a Cu2GeTe3(010) (Imm2)/Al4C3(0001) (R-3m) stack was studied in r²SCAN+rVV10 (remark: this method failed a lab check: work of separation), where its W_sep equals 0.52 J/m2.